AlHf2N MAX phase, C_i / DFT (r2SCAN) / binding energy of a single interstitial C atom: -0.70 eV / volume change on inserting one C atom: 5.7 Å3 / ΔM_tot of the cell on adding one C atom: 0.00 Bohr magnetons
AsBrPt in #131 / DFT (r2SCAN) / volume: 25.1 Å^3/atom